{"formula": "triclinic CaMgMo2N6", "sg": "P1, no. 1", "case": "biaxial ε_∥ = +1%, (010) plane", "xc": "r2SCAN meta-GGA", "longest distance from Ca to its first shell of neighbours [Å]": 2.633, "strain normal to the (010) plane [%]": -0.840}
{"formula": "Ag3Sn", "sg": "Fm-3m", "xc": "DFT (PBEsol)", "density of states within about 0.2 eV of the Fermi level [states/eV per atom]": 0.220, "mean Fermi velocity [10⁵ m/s]": 11.73, "elastic constant C11 [GPa]": 94.14, "elastic constant C12 [GPa]": 99.22, "elastic constant C44 [GPa]": 48.91}
{"formula": "infinite-layer CaFeO2", "sg": "P4/mmm, no. 123", "xc": "HSE06 hybrid DFT", "density of states within about 0.2 eV of the Fermi level [states/eV per atom]": 0.021, "spin polarisation near the Fermi level [%]": 20.49, "largest spin moment on one atom [μB]": 3.648}
{"formula": "monoclinic NiPS3 (nickel hexathiohypodiphosphate)", "sg": "C2/m, no. 12", "case": "+2% uniaxial deformation along [100]", "xc": "DFT-LDA", "remark": "doubtful: the gap is so narrow that the bands may be inverted", "mean electron mass [electron masses]": 1.22}